orthorhombic SiO2 (silicon(IV) oxide) (Pna21, No. 33) by DFT-r2SCAN → formation energy per atom -3.05 eV/atom [measured: SiO2 (amorphous): formation enthalpy -903.49 kJ/mol (298.15 K)]
rhombohedral Ti5Zn3Mg2O15 (R-3, No. 148) by r²SCAN+U → formation energy per atom -2.90 eV/atom
rhombohedral SnHfPb2O6 (R3, No. 146) by r²SCAN+rVV10 → formation energy per atom -2.18 eV/atom
tetragonal Be2H2Se (I-42d, No. 122) by DFT-r2SCAN → formation energy per atom -0.35 eV/atom
rhombohedral CuCaSrSi (R3m, No. 160) by r²SCAN+rVV10 → formation energy per atom -0.36 eV/atom
InAl3Sb4 (I-42m) by DFT-r2SCAN → formation energy per atom -0.26 eV/atom
BiScTeO6 (P-31c) by DFT-r2SCAN → formation energy per atom -1.96 eV/atom
tetragonal NiV5Si2 (P-4m2, No. 115) by DFT-r2SCAN → formation energy per atom -0.47 eV/atom
monoclinic SnTiF6 (Cc, No. 9) by DFT-r2SCAN → formation energy per atom -3.20 eV/atom
hexagonal Nb2MgN3 (P63/mcm, No. 193) by DFT-r2SCAN → formation energy per atom -1.38 eV/atom
orthorhombic Ta5TmB12 (Pmmm, No. 47) by DFT-r2SCAN → formation energy per atom -0.72 eV/atom
tetragonal AuAgK4 (I422, No. 97) by DFT-PBEsol → formation energy per atom 0.02 eV/atom
orthorhombic SnHf3N (Cmcm, No. 63) by DFT-r2SCAN → formation energy per atom -1.01 eV/atom
triclinic Ga2O2NCl5 (P-1, No. 2) by r²SCAN+rVV10 → formation energy per atom -1.13 eV/atom
triclinic Sr2ZrTiB4O12 (P-1, No. 2) by DFT-r2SCAN → formation energy per atom -3.11 eV/atom
monoclinic Cu4AgNa3O8 (C2/m, No. 12) by r²SCAN+U → formation energy per atom -0.97 eV/atom